Calculated properties

At the PBEsol level, the band of the antisymmetric C-H stretch of CH3 bonded to Si (4 modes per cell) at the reacting site before the step O-H* + SiMe3(NMe2) → O-SiMe3* + HNMe2 on α-cristobalite SiO2(101) with 2.4 trimethylsilyl-capped oxygen atoms and 2.4 OH groups per nm² (1.6 nm² supercell) (remark: not checked against measurements; one of several forms of this termination; rough, from few k-points) shows a sum of the two in-plane components of the infrared intensity per cell of 15 km/mol.
At the rev-vdW-DF2 level, the band of the bend of NH bonded to two Si (the highest in wavenumber of 3 such; one mode per cell) at the reacting site after the step N-HfCl3* + NH3 → N-HfCl2(NH2)* + HCl (earlier: HfCl4 binds at N-H and loses Cl as HCl) on β-Si3N4(0001) with 6.0 NH2 and 6.0 NH per nm² (1.5 nm² cell) (remark: not checked against measurements; the product may have lower forms) shows an IR intensity per cell with the field normal to the surface of 0.0 km/mol.
At the r²SCAN+rVV10 level, the band of the antisymmetric Hf-O stretch of OH bonded to two Hf (3 modes per cell) at the reacting site after the step O-H* + HfCl4 → O-HfCl3* + HCl on hydroxylated (001)-oriented monoclinic HfO2 surface with 7.6 × 10¹⁴ bridging OH/cm² (1.1 nm² supercell) (remark: not checked against measurements; the product may have lower forms; less sure, as it couples to atoms that were held) shows an IR intensity per cell with the field normal to the surface of 13 km/mol.
According to r²SCAN+rVV10, the band of the Si-H stretch of SiH bonded to three Si (2 modes per cell) beside the reacting site before the step PH3(g) → PH2* + H* (at two bonded surface atoms (bare Ge and bare Ge)) on H-terminated Si(110) (apart from the reaction site) (1.3 nm² supercell) (remark: not checked against measurements) has an IR intensity per cell with the field normal to the surface of 26 km/mol.
According to rev-vdW-DF2, the band of the C-H stretch of CH3 bonded to Ru and Si (the 2nd highest in wavenumber of 3 such; one mode per cell) at the reacting site before the step Cl* + SiMe3* → SiMe3Cl (earlier: SiMe3Cl dissociates at its bond to Cl) on bare ruthenium (0001) substrate (1.0 nm² supercell) (remark: not checked against measurements) has an IR intensity per cell with the field normal to the surface of 0.2 km/mol.
According to PBEsol, the band of the bend of OH bonded to Ga (mixed with the bend of OH bonded to two Zn; one mode per cell) at the reacting site before the step O-AlCl2* + H2O → O-AlCl(OH)* + HCl (earlier: AlCl3 monomer binds at O-H and loses Cl as HCl) on amorphous InGaZnO4 surface carrying 6.9 × 10¹⁴ OH/cm² (1.2 nm² supercell) (remark: not checked against measurements; one small patch, and a learned potential made the glass) has an IR intensity per cell with the field normal to the surface of 2.6 km/mol.